Computed values

amorphous InGaZnO4, O atom (bonded to 2 Ga and 1 Zn; to 1 In, 2 Ga and 1 Zn without the defect; 2.80 Å from the defect) at an O vacancy (charge 0; the missing O was bonded to 1 In, 1 Ga and 1 Zn; nearest metals In at 1.6 Å, Ga at 1.6 Å, Zn at 2.7 Å, Zn at 3.1 Å and Ga at 3.4 Å); DFT-r2SCAN (remark: not checked against measurements; a learned potential made the glass; with the core hole its sign may differ); O 1s binding energy shift in the initial-state approximation, relative to the O mean in the pristine film -0.57 eV; initial-state contribution to the O 1s binding energy shift, referenced to the same atom with no defect present -0.45 eV